According to GGA-PBEsol, La₄YAl₃O₁₂ (P1̄) has a cell volume per atom of 11.9 Å³/atom.

According to GGA-PBEsol, laurionite-type HPbOI(010) surface (4.2 Å film) has a VBM depth below vacuum of 5.41 eV.

At the r²SCAN level, Sr_Ca in CaCu₂O₃ (Pmmn) (1 in 8) shows a ΔE_sub of 0.34 eV.

At the r²SCAN level, orthorhombic AgGaS₂(010) surface (7.9 Å film) shows a CBM depth below vacuum of 3.97 eV.

According to rev-vdW-DF2, a 2D sheet of MnRhCl₆ (C2) (1 layer) has an E_form of -0.89 eV per atom.

According to optB88-vdW, As_P (4-fold site) in UCuP₂ (I4/mmm) (25% As) has an average DOS within approximately ±0.4 eV of the Fermi level of 1.403 states/eV per atom, a spin polarization near the Fermi level of 69.36 %, a cell spin magnetic moment of 3.724 μ_B and a max. atomic spin moment m_s of 1.819 μ_B.

According to PBEsol+DMFT, a neutral I vacancy (next to 1 Zr) in CuZrI6 (C2) (32-atom cell) has a largest persistent d-electron local moment in the paramagnet of 0.004 μ_B and a maximum equal-time d-shell moment of 0.118 μ_B.

At the r²SCAN level, In_Ga (next to 2 As, 1 P and 1 Sb) in Ga₆PAs₃Sb₂ (C2) (1 in 24) shows a ΔE_sub of 0.20 eV.

At the r²SCAN level, Hf₃Zn₂(101) surface (P4/mmm) (6.3 Å film) shows a work function of 4.15 eV.

At the r²SCAN level, Pt_Ni in Y₂NiGe₃ (P6/mmm) (1 in 4) shows a unit cell dimension a of 8.208 Å, a c-axis length of 4.086 Å, a mean distance between the dopant and its 3 nearest neighbours of 2.395 Å and a per-atom volume change ΔV/V_0 of 1.433 %.

According to BEEF-vdW, a 2D sheet of DySI (Pmmn) (1 layer) (remark: not the ground state) has a max. atomic spin moment m_s of 4.700 μ_B.

According to HSE, Ti substituting for Mo in NbMoCN (P-6m2) (1 in 8) has a ΔE_sub of -1.65 eV.

At the v2-sregTM level, the (110) surface of VTc (Pm-3m) (10.6 Å film) shows a work function of 4.76 eV.

According to HSE, the (110) surface of PtPd5Ag4 (P4/mmm) (5.9 Å film) has a work function of 4.81 eV.

At the GGA-PBEsol level, Sr₄Mg₃Zn₂(110) surface (C2/m) (8.5 Å film) shows a work function of 2.68 eV.

At the BLYP level, CdO(111) surface (Pm3̄n) (3.6 Å film) shows a VBM depth below vacuum of 5.54 eV.

At the optPBE-vdW level, Ti₁₂Fe₃Co (C2/m) shows a calculated energy band gap of 0.00 eV.

At the HSE level, the (110) surface of TiVZn4 (P4/mmm) (3.8 Å film) shows a spin polarization near the Fermi level of -44.56 % and a max. atomic spin moment m_s of 1.597 μ_B.

At the HSE level, the (10-10) surface of Pt3Bi4Te2 (P31m) (18.3 Å film) shows a calculated energy band gap of 0.00 eV.

According to DD-RSH-CAM, K₃Ag₃SbAs (R3m) has a calculated energy band gap of 2.10 eV.

At the rev-vdW-DF2 level, V₉Mo₂(110) surface (C2/m) (11.9 Å film) shows a work function of 4.36 eV.

According to GGA-PBEsol, ScPdP(101̄0) surface (P6̄2m) (17.0 Å film) has a surface energy γ of 1.88 J/m^2.

At the HSE level, Se_Al in ScAlO₃ perovskite (Pnma) (1 in 8) shows a unit cell dimension a of 5.372 Å, a b-axis lattice constant of 7.178 Å, a c-axis length of 4.969 Å, a mean distance between the dopant and its 6 nearest neighbours of 2.099 Å and a per-atom volume change ΔV/V_0 of 3.558 %.

According to r²SCAN, Si substituting for Ge (8-fold site) in CaZn4Ge3 (P4/mmm) (1 in 12) has a unit cell dimension a of 4.310 Å, a c-axis length of 7.968 Å, a mean distance between the dopant and its 8 nearest neighbours of 2.543 Å and a per-atom volume change ΔV/V_0 of -0.588 %.